Calculated properties

NaFeW2O8 (sodium iron double tungstate) in P2/c, no. 13
functional: PBE+U
formation energy: -2.1 eV per atom

MnNi in P-6m2, no. 187
functional: r2SCAN+rVV10
remark: not the ground state; doubtful
formation energy: 0.3 eV per atom

Hg2STe in P3m1, no. 156, -0.5% biaxial strain in the (0001) plane
functional: PET-OMat-S (machine-learned potential)
remark: without LO-TO splitting
highest zone-center phonon frequency: 226 cm⁻¹

CoF6K2Pt in P4/mmm, no. 123
functional: GGA-PBEsol
volume: 15 Å³ per atom

PdPtSi2 in Cc, no. 9
functional: PET-OMat-S (machine-learned potential)
bulk modulus: 159 GPa

AlGaInN3 in P2_1, no. 4
functional: GGA-PBE
formation energy: -0.7 eV per atom

layered perovskite potassium tetrafluoromanganate(II)
functional: LDA
largest spin moment on one atom: 4.743 μB
measured: ordered moment 4.54 μB (K2NiF4 type, single crystal, for Mn, 4.2 K, neutron scattering)

Al2C2Nb3Zr in P3m1, no. 156, at 3 GPa
functional: r²SCAN
volume: 15 Å³ per atom